Computed values

| formula | space group | case | method | bulk modulus [GPa] | expt. |
|---|---|---|---|---|---|
| GaAlP2 | R3m | - | PET-OMat-S (machine-learned potential) | 78 | - |
| Na2ClBr | R-3m | - | SevenNet-0 (machine-learned potential) | 21 | - |
| PFeNi2O6 | R3 | - | MACE-MPA-0 (machine-learned potential) | 210 | - |
| Ni2GeTi | Pmmn | - | MACE-MPA-0 (machine-learned potential) | 163 | - |
| FeTiSr2O6 | P4/mmm | - | PET-OMat-S (machine-learned potential) | 138 | - |
| NiPtGe | I-4m2 | - | PET-OMat-S (machine-learned potential) | 158 | - |
| NbHfN2 | P4/mmm | - | PET-MAD-S 1.6 (machine-learned potential) | 241 | - |
| Sn5SeTe4 | I4/mmm | - | MACE-MPA-0 (machine-learned potential) | 38 | - |
| AlGa2N3 | I-4m2 | - | DFT (LDA) | 200 | - |
| W3NbCN3 | P3m1 | - | PET-MAD-S 1.6 (machine-learned potential) | 297 | - |
| GaSc2N3 | I4/mmm | - | SevenNet-l3i5 (machine-learned potential) | 199 | - |
| CaSrS2 | R-3m | - | DFT-PBE | 52 | - |
| hcp Na | - | - | DFT-PBEsol | 8 | Na (phase not stated): bulk modulus = 6.8 GPa (single crystal, 195 K, from single-crystal elastic constants) |
| AlGa2As3 | P3m1 | - | PET-OMat-S (machine-learned potential) | 62 | - |
| Sn4AlInP2 | P-6m2 | - | SevenNet-0 (machine-learned potential) | 38 | - |
| RuCo | P4/mmm | - | DFT-PBEsol | 301 | - |
| GaAlN2 | P3m1 | - | DFT-PBE | 182 | - |
| AgNa4KSb2 | R-3m | - | SevenNet-0+D3(BJ) (machine-learned potential) | 22 | - |
| SiGe | P63mc | starting from the P63mc structure | DFT-PBE | 75 | - |
| Hg4ZnTe5 | I-4m2 | - | Stillinger-Weber (force field) | 44 | - |
| Ni3PdCo2Fe2 | Pmm2 | - | MACE-MPA-0 (machine-learned potential) | 185 | - |
| ZnMgTi4S8 | F-43m | - | MACE-MPA-0 (machine-learned potential) | 86 | - |
| NaPF6 | R-3 | - | SevenNet-0 (machine-learned potential) | 16 | - |
| In4P2AsSb | R3m | - | MACE-MPA-0 (machine-learned potential) | 53 | - |